Calculated properties

Calculations on Ag on Hf's site in monoclinic HfO2 [P21/c] (net spin 0 μB at charge +1 and 1 μB at charge 0) with HSE06 hybrid DFT (remark: one charge is never the lowest (negative U)) yield a ΔQ (+1/0) of 4.20 amu^½ Å and a largest shift in atomic position between the relaxed +1 and 0 charge states of 0.62 angstrom.
With DD-r²SCAN, we obtain for substitutional Au on the Ga site in gallium nitride (total spin moment of 2 μB in the 0 charge state and 1 μB in the -1 charge state) a ΔQ (0/-1) of 2.69 amu^½ Å and a largest shift in atomic position between the relaxed 0 and -1 charge states of 0.16 angstrom.
With DD-r²SCAN, we obtain for the complex formed by substitutional B on the Si site and H in an interstitial position in beta-silicon nitride [P63/m] (M_tot = 1 μ_B at q = -1, M_tot = 0 μ_B at q = -2, metastable state at q = -1) (remark: it has rearranged away from the named sites; one charge is never the lowest (negative U); the pair isn't bound at some charges) a ΔQ (-1/-2) of 1.00 amu^½ Å and a largest shift in atomic position between the relaxed -1 and -2 charge states of 0.11 angstrom.
With HISS, we obtain for Se on O's site in alpha-quartz SiO2 [P3221] (net spin 2 μB at charge +2 and 1 μB at charge +1, in a metastable form at charge +1) (remark: the spin is unsure) a ΔQ (+2/+1) of 3.10 amu^½ Å and a largest shift in atomic position between the relaxed +2 and +1 charge states of 0.28 angstrom.